{"compound": "ordered InGa0.5Al0.5O3", "space_group": "#187", "system": "+1% biaxial strain parallel to (11-20)", "method": "DFT-LDA", "me* [mₑ]": 0.23}
{"compound": "Bi2Te2Se", "system": "sheet, +1.5% biaxial strain in its plane", "method": "DFT-LDA", "me* [mₑ]": 0.08}